Calculated properties

Task: estimate the r2SCAN (Freysoldt) result for 3-fold coordinated V_O in polar-phase HfO₂ for Δμ(O) = −4.5 eV (remark: Fermi level 2 eV below the conduction edge).
Answer: formation energy 1.93 eV